Computed values

## ordered CdS0.75Se0.25 (#8), (010) facet, 4.2 Å thin film
DFT (PBE) results
computed smallest valence-to-conduction band gap at the same k-point: 2.273 eV

## magnesium titanium trioxide, N_{O} defect in a sheet, sublattice concentration 1/18
DFT (PBEsol) results
cell parameter a: 5.157 Å
height difference Δz between the highest and lowest atoms: 3.093 Å
average nearest-neighbor distance at the 3-coordinate dopant site: 2.006 Å
relative variation of the area per atom: 0.598 %